α-cristobalite SiO2(101) with 4.9 single silanols per nm², loss peak (mostly the O-H stretch of weakly hydrogen-bonded OH bonded to Si; the lower in wavenumber of 2 such) in the infrared difference spectrum (after less before, reacting groups only, field normal to the surface, 20 cm-1 line width) of the step O-HfBr3* + H → O-HfBr2* + HBr (earlier: HfBr4 binds at O-H and loses Br as HBr), 1.6 nm² cell | r²SCAN+rVV10 (remark: such values missed their lab check in r2SCAN+rVV10; the product may have lower forms) | harmonic wavenumber 3627 cm^-1
β-Si$_{3}$N$_{4}$(0001) covered with NH$_{2}$ (6.0 nm⁻²) and NH (6.0 nm⁻²), loss peak (mostly the bend of NH bonded to two Si) in the infrared difference spectrum (after less before, reacting groups only, field normal to the surface, 20 cm-1 line width) of the step N-H* + SiCl4 → N-SiCl3* + HCl, lateral cell size 1.5 nm² | r²SCAN+rVV10 (remark: such values missed their lab check in r2SCAN+rVV10; the product may have lower forms) | harmonic wavenumber 1220 cm^-1
m-HfO$_{2}$(001), aminated, with bridging NH$_{2}$ and bridging OH densities of 3.8 and 3.8 per nm² respectively, band of the O-H stretch of hydrogen-bonded OH bonded to two Hf (one mode per cell) at the reacting site after the step N-H* + SiMe3(NMe2) → N-SiMe3* + HNMe2, lateral cell size 1.1 nm² | rev-vdW-DF2 (remark: such values missed their lab check in r2SCAN+rVV10; the product may have lower forms) | harmonic wavenumber 2835 cm^-1
Ge(100)-(2×1) with coadsorbed SH and H (one pair per dimer, all SH along one edge of the dimer row), band of the bend of GeH bonded to three Ge (8 modes per cell) at the reacting site after the step S-H* + HfCl4 → S-HfCl3* + HCl, lateral cell size 1.3 nm² | DFT (PBEsol) (remark: the product may have lower forms) | mean harmonic wavenumber weighted by IR intensity 521 cm^-1
H-saturated Si(100)-2×1 (two H per dimer, one on each Si), band of the Si-H stretch of SiH bonded to three Si (4 modes per cell) at the reacting site after the step Si-H* + Ru(EtCp)(dmpd) → Si-Ru(EtCp)* + Hdmpd (dmpd = 2,4-dimethylpentadienyl), lateral cell size 1.2 nm² | r²SCAN+rVV10 (remark: the product may have lower forms) | mean harmonic wavenumber weighted by IR intensity 2131 cm^-1 | anharmonic wavenumber estimated from a Morse potential 2050 cm^-1 | harmonic freq. (deuterated, H → D) 1533 cm^-1
amorphous InGaZnO$_{4}$ surface with 6.9 OH groups per nm², band of the Ti-Cl stretch of Cl bonded to Ti (mixed with the Ti-Cl stretch of Cl bonded to Ga and Ti; Zn-O stretch of OH bonded to two Zn; the lower in wavenumber of 2 such; one mode per cell) at the reacting site after the step O-H* + TiCl4 → O-TiCl3* + HCl, lateral cell size 1.2 nm² | DFT (PBEsol) (remark: such values missed their lab check in r2SCAN+rVV10; one small patch, and a learned potential made the glass; the product may have lower forms; less sure, as it couples to atoms that were held) | harmonic wavenumber 375 cm^-1
Mo(110) with O occupying threefold hollows at half-monolayer coverage, (2×1), band of the symmetric Mo-N stretch of N bonded to two C and two Mo (mixed with the torsion of CH3 bonded to N; motion of the slab's own bonds; one mode per cell) at the reacting site after the step SiMe3(NMe2) → SiMe3* + NMe2*, lateral cell size 1.1 nm² | rev-vdW-DF2 (remark: such values missed their lab check in r2SCAN+rVV10; the product may have lower forms; less sure, as it couples to atoms that were held) | harmonic wavenumber 337 cm^-1
clean (0001) surface of ruthenium, band of the bend of SiH bonded to three Ru (the higher in wavenumber of 2 such; one mode per cell) at the reacting site after the step SiH3(NiPr2) → SiH3* + NiPr2*, lateral cell size 1.0 nm² | DFT (PBEsol) (remark: such values missed their lab check in r2SCAN+rVV10; the product may have lower forms) | harmonic wavenumber 590 cm^-1